Calculated properties

SCAN gives the (001) surface plane of low cristobalite (silicon dioxide) (8.9 Å thick) a calculated band gap of 4.00 eV. When bulk SiO2 (quartz, P3121) is measured, the band gap is 9.0 eV (approximate).